Ti3IrC2 (P63/mmc) was studied in r2SCAN meta-GGA, where its net spin moment equals 0.00 Bohr magnetons per atom.
Within r2SCAN+U, K3V7O16 (Cm) is found to have a net spin moment of 0.23 Bohr magnetons per atom.
Lu3ZnN (Pm-3m) was studied in r2SCAN meta-GGA, where its net spin moment equals 0.00 Bohr magnetons per atom.
Ruddlesden-Popper Sr4Fe3O10 was studied in r2SCAN meta-GGA (remark: the magnetic order is undecided), where its net spin moment equals 0.69 Bohr magnetons per atom.
Within HSE06+D3, Rb2NbClF6 (Fmm2) is found to have a net spin moment of 0.00 Bohr magnetons per atom.
Within LAK, KMgP (P4/nmm) is found to have a net spin moment of 0.00 Bohr magnetons per atom.
Within r2SCAN+rVV10, LiScBr4 (Pmc21) is found to have a net spin moment of 0.00 Bohr magnetons per atom.
NaCaSb (P63/mmc) was studied in r2SCAN+rVV10, where its net spin moment equals 0.00 Bohr magnetons per atom.
TiCrAs2 (P-3m1) was studied in DFT (PBEsol), where its net spin moment equals 0.00 Bohr magnetons per atom.
FeNi6Ga (Fm-3m) was studied in DFT (PBE), where its net spin moment equals 0.70 Bohr magnetons per atom.
TlYSn2S4 (R3m) was studied in r2SCAN meta-GGA, where its net spin moment equals 0.00 Bohr magnetons per atom.
Within r2SCAN+rVV10, AcBiFe2O6 (Pmc21) is found to have a net spin moment of 0.00 Bohr magnetons per atom.
Ni2Mn3O8 (P-1) was studied in DFT (PBE), where its net spin moment equals 0.38 Bohr magnetons per atom.
MnGeTe2 (P4/nmm) was studied in r2SCAN+rVV10, where its net spin moment equals 0.00 Bohr magnetons per atom.
hexagonal Gd2O3 (P-3m1) was studied in r2SCAN meta-GGA, where its net spin moment equals 0.00 Bohr magnetons per atom.
Within r2SCAN+U, KFeO2 (P3221) is found to have a net spin moment of 0.00 Bohr magnetons per atom.